Computed values

Crystal & Space group & Case & Theory & Calculated minimum direct band gap [eV] \\
\hline
calcite-type NaNO3 & - & (0001) in-plane biaxial strain of +1.5%, no out-of-plane cell relaxation & GLLB-SC & 5.825 \\
trigonal PbSn2SeTe2 & P3m1, No. 156 & - & PBEsol0 & 0.779 \\